{"compound": "MnCa2I6", "system": "substitutional Br impurity at the I site (BrI) in a sheet, 1 in 24", "method": "HSEsol", "calculated largest Eg near the Fermi energy [eV]": 4.231, "calculated HOMO-LUMO energy gap ΔEHL [eV]": 4.231, "net magnetic moment of the simulation cell (spin only) [Bohr magnetons]": 20, "highest spin magnetic moment among all atomic sites [Bohr magnetons]": 4.559}
{"compound": "Ag3Sc2AlO6", "space_group": "C2/m", "method": "DFT (PBEsol)", "low-frequency dielectric constant": 12.5}
{"compound": "Sc4H11F", "space_group": "Cm", "system": "neutral O in an interstitial position (O_i), 32-atom cell, from the pure elements", "method": "r²SCAN+D3(BJ)", "defect formation enthalpy ΔHf [eV]": -3.35}
{"compound": "GaCu2Mn", "space_group": "Fm-3m", "system": "(1 1 0) face, 4.1 Å film", "method": "DFT (PBEsol)", "average distance from each atom to its closest neighbor [Å]": 2.521, "film thickness (nucleus to nucleus) [Å]": 2.296, "minimum interatomic distance [Å]": 2.509}
{"compound": "Ta5RhPt4", "space_group": "P4/mmm", "system": "(101) surface, 11.1 Å film", "method": "hybrid DFT (HSE06)", "remark": "doubtful: it includes the strain energy of another functional's geometry", "surface energy [J m-2]": 3.02}
{"compound": "NbAlO4", "space_group": "F-43m", "system": "substitutional F impurity at the O site (FO), 1 in 16", "method": "DFT (r2SCAN)", "cell parameter a [Å]": 8.312, "average of the 2 shortest interatomic distances from the doping site [Å]": 1.915, "change in average atomic volume [%]": 1.415}
{"compound": "Ga3AlPSb3", "space_group": "P3m1", "system": "(11-20) surface, 8.4 Å film", "method": "HISS+SOC", "calculated band gap [eV]": 1.54}
{"compound": "BiIn3Au12", "space_group": "Amm2", "system": "neutral vacant Au site (VAu) (site 4 of 7), 32-atom cell", "method": "DFT (r2SCAN)", "mean outward displacement of first-shell atoms from the defect site [Å]": -0.074, "maximum host-atom displacement [Å]": 0.340}
{"compound": "TaMoS3Se", "space_group": "R3m", "system": "Te substituting for Se, 1 in 4", "method": "optB88-vdW", "mean density of states in a window of roughly ±0.4 eV centred on EF [states/eV per atom]": 0.396}
{"compound": "Mo4V", "space_group": "C2/m", "system": "(0 0 1) face, 5.3 Å film", "method": "hybrid DFT (HSE06)", "calculated band gap [eV]": 0.00}
{"compound": "Cr2WMoC4", "space_group": "Pmm2", "system": "neutral Mo-on-W antisite, 32-atom cell, from the pure elements", "method": "hybrid DFT (HSE06)", "remark": "doubtful: it includes the strain energy of another functional's geometry", "defect formation enthalpy ΔHf [eV]": 0.02}
{"compound": "Al3Nb5", "space_group": "I4/mcm", "system": "(1 0 1) face, 9.1 Å film", "method": "r²SCAN+D3(BJ)-ATM", "WF [eV]": 4.13}
{"compound": "CoMo3", "space_group": "Pm-3n", "method": "BLYP", "remark": "doubtful: it includes the strain energy of another functional's geometry", "ΔHf [eV/atom]": 0.10}
{"compound": "Nb3Au2", "space_group": "I4/mmm", "system": "Zn substituting for Au, 1 in 10", "method": "SOGGA", "mean density of states in a window of roughly ±0.4 eV centred on EF [states/eV per atom]": 0.633}
{"compound": "GaPdNb6", "space_group": "Pm-3", "system": "neutral C in an interstitial position (C_i), 32-atom cell, from the pure elements", "method": "r²SCAN+rVV10", "defect formation enthalpy ΔHf [eV]": 0.86}
{"compound": "CoI3", "space_group": "R-3", "system": "2D form, 3 layers", "method": "GW (G₀W₀@r²SCAN)", "calculated Eg (direct) [eV]": 2.312}
{"compound": "Pd2YGe2", "space_group": "I4/mmm", "system": "(1 0 0) face, 4.2 Å film", "method": "DFT (r2SCAN)", "average distance from each atom to its closest neighbor [Å]": 2.537, "film thickness (nucleus to nucleus) [Å]": 2.715, "minimum interatomic distance [Å]": 2.464}
{"compound": "BaMgH4", "space_group": "Cmcm", "system": "(110) surface, 11.8 Å film", "method": "HISS", "electron affinity [eV]": 0.75}
{"compound": "SrCaNiZn", "space_group": "R3m", "method": "MACE-MPA-0 (machine-learned potential)", "elastic tensor component C44 [GPa]": 9.81, "Poisson's ratio (Voigt–Reuss–Hill average)": 0.292, "longitudinal sound velocity vl (polycrystalline) [km/s]": 3.461, "transverse elastic wave velocity in the polycrystal [km/s]": 1.875, "Debye temperature (elastic) [K]": 201.6}
{"compound": "cubic Laves phase Al2Tb", "system": "substitutional Y impurity at the Tb site (YTb), 12.5% Y", "method": "hybrid DFT (HSE06)", "remark": "doubtful: the cell isn't fully relaxed", "mean density of states in a window of roughly ±0.4 eV centred on EF [states/eV per atom]": 0.882, "spin polarisation in the vicinity of the Fermi level [%]": -60.98, "net magnetic moment of the simulation cell (spin only) [Bohr magnetons]": 44.83, "highest spin magnetic moment among all atomic sites [Bohr magnetons]": 6.237}
{"compound": "CaLiAs", "space_group": "Pnma", "method": "hybrid DFT (HSE06)", "V/N [A^3/atom]": 20.5}
{"compound": "BaPdAs", "space_group": "P-6m2", "system": "(11-20) surface, 4.3 Å film", "method": "HISS", "calculated band gap [eV]": 0.00}
{"compound": "ZrAgYS4", "space_group": "Imma", "system": "substitutional Bi impurity at the S site (BiS) (next to 1 Ag, 2 Y and 1 Zr), 1 in 16", "method": "DD-PBE0", "remark": "doubtful", "net magnetic moment of the simulation cell (spin only) [Bohr magnetons]": 1, "highest spin magnetic moment among all atomic sites [Bohr magnetons]": 0.296}
{"compound": "YAl", "space_group": "Pm-3m", "system": "neutral Al-on-Y antisite, 32-atom cell", "method": "DFT (PBEsol)", "mean density of states in a window of roughly ±0.4 eV centred on EF [states/eV per atom]": 0.446}
{"compound": "CaAuAs", "space_group": "P31m", "system": "S substituting for As (next to 3 Au and 6 Ca), 1 in 9", "method": "DFT (PBEsol)", "substitution energy E_sub [eV]": -0.44}
{"compound": "NiAs-type AlAs", "system": "substitutional Ta impurity at the Al site (TaAl), 1 in 18", "method": "DFT (PBEsol)", "mean density of states in a window of roughly ±0.4 eV centred on EF [states/eV per atom]": 0.243}
{"compound": "Pb2MgSSe2", "space_group": "Imm2", "method": "rSCAN", "remark": "doubtful: it includes the strain energy of another functional's geometry", "ΔHf [eV/atom]": -0.91}
{"compound": "Pd3ZnAu10W2", "space_group": "Amm2", "method": "MACE-MPA-0 (machine-learned potential)", "Voigt–Reuss–Hill shear modulus [GPa]": 35.52, "modulus of elasticity (Hill average) [GPa]": 98.34, "frequency of the highest optical mode at Γ in the computed cell [cm-1]": 165.4, "energy of mixing ΔE_mix (reference states: WAu5Pd2 and WAu5Zn2, both in space group Fmmm) [meV/atom]": -13.70, "Poisson's ratio (Voigt–Reuss–Hill average)": 0.384, "longitudinal sound velocity vl (polycrystalline) [km/s]": 3.381}
{"compound": "CmO2", "space_group": "Fm-3m", "system": "(1 1 1) face, 9.3 Å film", "method": "DFT (r2SCAN)", "remark": "doubtful", "mean density of states in a window of roughly ±0.2 eV centred on EF [states/eV per atom]": 0.523, "spin polarisation in the vicinity of the Fermi level [%]": 100}
{"compound": "MgCaSrP2", "system": "(110) surface slab, about 8 Å thick (on the ordered crystal's own axes), with Hg for the outermost Ca", "method": "hybrid DFT (HSE06)", "calculated Eg (direct) [eV]": 1.502}
{"compound": "Sc3As2S", "space_group": "Immm", "system": "(0 1 0) face, 5.3 Å film", "method": "hybrid DFT (HSE06)", "remark": "doubtful", "WF [eV]": 3.36}
{"compound": "Rb2Li4Ac2Bi3Sb", "space_group": "Cm", "method": "SevenNet-l3i5 (machine-learned potential)", "transverse elastic wave velocity in the polycrystal [km/s]": 1.208, "Debye temperature (elastic) [K]": 122.8}